Computed values

Q: What does DFT (r2SCAN) give for V4MgCaO10 (space group Amm2)?
A: The largest spin moment on one atom is 0.786 μB.

Task: estimate the DFT (PBEsol) result for VNiNa2F7 (space group Imma) (remark: not the ground state).
Answer: largest spin moment on one atom 1.668 μB

Q: What does r2SCAN+rVV10 give for FeZrF6 (space group Fm-3m)?
A: The largest spin moment on one atom is 3.654 μB.

Q: What does DFT (r2SCAN) give for the TlGdSe2 (11-20) surface (space group R-3m) (4.1 Å film)?
A: The largest spin moment on one atom is 6.800 μB.

Q: What does HISS give for a (100) thin film of MnYSiN (about 7 Å thick (on the ordered crystal's own axes), with Fe for the outermost Mn)?
A: The largest spin moment on one atom is 3.022 μB.

Task: estimate the TASK result for a gallium substitutional on lead (site 1 of 2) in Pb4MgSe5 (space group C2/m) (1 in 12).
Answer: largest spin moment on one atom 0.360 μB

Task: estimate the DFT (r2SCAN) result for a free-standing 2D crystal of Pd2FeO6 (space group P-31m) (1 layer).
Answer: largest spin moment on one atom 3.434 μB

Q: What does DFT (r2SCAN) give for melilite-type MnSr2Ge2OS6 (remark: not the ground state)?
A: The largest spin moment on one atom is 4.339 μB.

Q: What does DFT (PBEsol) give for Np2Se5 (space group P42/nmc) (remark: doubtful: the k-mesh, or the interpolation on it, may be too coarse)?
A: The largest spin moment on one atom is 3.197 μB.

Q: What does DFT (PBEsol) give for TaMnBa4O8 (space group Cmmm)?
A: The largest spin moment on one atom is 3.558 μB.

Task: estimate the DFT-LDA result for Co2PbF6 (space group P-31m).
Answer: largest spin moment on one atom 2.595 μB

Q: What does DFT-LDA give for AlGaNiO4 (space group Imma) (remark: not the ground state)?
A: The largest spin moment on one atom is 1.496 μB.

Q: What does hybrid DFT (HSE06) give for the Cr2ReO6 (100) surface (space group P42/mnm) (9.0 Å film)?
A: The largest spin moment on one atom is 2.565 μB.

Task: estimate the DFT (PBEsol) result for a (010) thin film of NiCdF4 (about 10 Å thick ({110} on the underlying tetragonal axes), with Cl for the outermost F).
Answer: largest spin moment on one atom 1.672 μB

Q: What does DFT (r2SCAN) give for a neutral P vacancy in InPO4 (space group I-4) (30-atom cell)?
A: The largest spin moment on one atom is 0.423 μB.

Q: What does LDA+U give for the (11-20) surface of ilmenite NiTiO3 (space group R-3) (7.5 Å film) (remark: not the ground state)?
A: The largest spin moment on one atom is 1.742 μB.

Q: What does r2SCAN+D3(BJ) give for AlRuBa2O6 (space group R-3m) (remark: not the ground state)?
A: The largest spin moment on one atom is 1.710 μB.

Q: What does B1WC give for a neutral indium-on-antimony antisite defect (next to 4 In) in AlIn3As2Sb2 (space group Pmm2) (32-atom cell)?
A: The largest spin moment on one atom is 0.000 μB.

Task: estimate the PBEsol+U result for the MnCaF6 (001) surface (space group Fm-3m) (4.0 Å film).
Answer: largest spin moment on one atom 2.840 μB

Task: estimate the hybrid DFT (HSE06) result for the M-type TaGdO4 (010) surface (space group C2/c) (16.5 Å film).
Answer: largest spin moment on one atom 6.936 μB

Q: What does r2SCAN+rVV10 give for VSc2O5 (space group I-4)?
A: The largest spin moment on one atom is 1.006 μB.

Q: What does r2SCANh give for the neutral oxygen vacancy (site 3 of 8) in Ag2Te3Mo3O16 (space group C2) (24-atom cell) (remark: doubtful: differences from other cells or methods may come from unequal k-meshes, smearings or other settings)?
A: The largest spin moment on one atom is 0.529 μB.

Q: What does LMBJ give for an iodine substitutional on tellurium in ZrOTe (space group P4/nmm) (1 in 8)?
A: The largest spin moment on one atom is 0.125 μB.

Task: estimate the DFT-LDA result for Ga11TiIn6Sb18 (space group P1) (remark: doubtful: the moment doesn't fit the electron count, so bands are partly filled on this k-mesh).
Answer: largest spin moment on one atom 0.639 μB